According to B3LYP-D4/C-PCM with 12 explicit outer waters, the [Co(SO₄)₂(H₂O)₄]²⁻ anion in water (octahedral, quartet, ligand bound by 2 sulfuryl O; ligand, in any protonation state: sulfate) has a mean bond length from Co to the ligand's sulfuryl O of 2.104 Å, a Co–water bond distance (avg.) of 2.148 Å, a number of H-bonds donated to outer-shell waters of 4 and a number of hydrogen bonds donated to the solute by outer-shell water molecules of 10.